Formula  Space group  Case  Theory  Result
monoclinic ordered NaSn1.5Ge0.5As2  #8  -  r2SCAN+rVV10  volume per atom 24.6 Å^3/atom
orthorhombic AgGaAl2P2S2  #26  -  r²SCAN  shear modulus μ 30 GPa; Young's modulus E 80 GPa
triclinic LiMg2Hg2AlS6  #1  -  r2SCAN+rVV10  energy relative to competing phases 60 meV/atom
monoclinic SrB4O7  #5  -  HSE06  calculated lowest direct bandgap 9.48 eV
orthorhombic CuPS  #62  -  r²SCAN  bulk elastic modulus 88 GPa
GaAl3Te6  P-1  Be on Al's site  r2SCAN+rVV10, against HSE06's band edges  depth of the impurity acceptor level above the top of the valence band 0.52 eV; distance of the deepest charge transition level from the closer band edge 0.52 eV
Nb5N8  Cmm2  (041) surface  r²SCAN  surface energy per unit area 1.22 J m⁻²
cubic Mg2GeO4  #227  -  HSE06  lowest E_f (antisite pair) 2.54 eV
tetragonal Sc2TiN3(110) surface  #129  -  r²SCAN  surface energy per unit area 1.30 J m⁻²
LiNbO3-type PbZnO3  R3c  -  HSE06  volume per atom 12.2 Å^3/atom
ThNbC2  R-3m  -  r²SCAN  shear modulus μ 137 GPa; Young's modulus E 336 GPa
monoclinic Sn7Nb4O24  #12  -  r²SCAN  crystallographic density Dx 6.12 g/cc; E_coh 5.57 eV atom⁻¹